We ran r2SCAN+U on EuOs₂P₂ (#139) and found that its mean spins with what they induce (Eu) is 6.97 μB.
We ran r2SCAN+rVV10 on Ba₂Au₅Bi₃ (#72) and found that its electrons per atom (filled shells, Ba 5p) is 6.0, its band centre from the Fermi level (filled shells, Ba 5p) is -13.93 eV, its electrons per atom (filled shells, Au 5d) is 9.8, its band centre from the Fermi level (filled shells, Au 5d) is -4.46 eV, its electrons per atom (filled shells, Bi 6s) is 1.9 and its band centre from the Fermi level (filled shells, Bi 6s) is -11.15 eV.
When indium metal (#70) is calculated with r2SCAN, the nearest neighbours (In–In) is 3.22 Å.
We ran r2SCAN on ScFe₄Ge₆ (#42) and found that its electrons per atom (filled shells, Ge 4p) is 2.8 and its band centre from the Fermi level (filled shells, Ge 4p) is -3.69 eV.
We ran r2SCAN on La₈IrIn₃ (#186) and found that its shear modulus is 17.8 GPa, its Young's modulus is 46.6 GPa, its Poisson ratio is 0.31, its density is 7.11 g/cm³, its hydrostatic bulk modulus is 38.9 GPa and its universal anisotropy index is 0.51.
We ran r2SCAN+rVV10 shifted to the HSE06 gap on Na2AgRhBr6 (R3) and found that its refractive index at long wavelengths is 2.26, its electronic permittivity is 5.09, its refractive index at 589 nm is 2.53, its birefringence at long wavelengths is 0.035, its birefringence at 589 nm is 0.062 and its onset of direct absorption at 1 per μm is 2.64 eV.
We ran r2SCAN+U shifted to the HSE06 gap on Zn₂NiMn₃O₈ (#12) and found that its refractive index at long wavelengths is 2.31, its electronic permittivity is 5.33, its refractive index at 589 nm is 2.49, its birefringence at long wavelengths is 0.080, its birefringence at 589 nm is 0.067 and its onset of direct absorption at 1 per μm is 1.84 eV.
We ran r2SCAN on SrMg₂Sn (#129) and found that its colour CIELAB (L*) is 80, its colour CIELAB (a*) is -4, its colour CIELAB (b*) is 1 and its colour CIELAB (C*) is 4.
We ran r2SCAN on LaMg₆Ag (#166) and found that its field gradient Vzz (La) is -4.02 ×10²¹ V/m², its field gradient's asymmetry (La) is 0.00, its quadrupole coupling size (La) is 20.0 MHz, its highest NQR line (La) is 4.29 MHz, its field gradient Vzz (Ag) is 5.36 ×10²¹ V/m² and its field gradient's asymmetry (Ag) is 0.00.
When C3H5N3S (P21/c) is calculated with r2SCAN+rVV10, the electron mass (along b) is 3.9 m_e, the electron mass (at 5° from a) is 4.6 m_e and the electron mass (at 5° from the normal to the ab plane) is 6.6 m_e.
We ran r2SCAN on CoNb₃Se₆ (#182) and found that its volume is 20.0 Å³/atom.
We ran r2SCAN on HfZr₆Zn₅ (#71) and found that its states at the Fermi level per eV per atom of its element (Hf 5d) is 1.02, its states at the Fermi level per eV per atom of its element (Zr 4d) is 1.00 and its states at the Fermi level per eV per atom of its element (Zn 3d) is 0.014.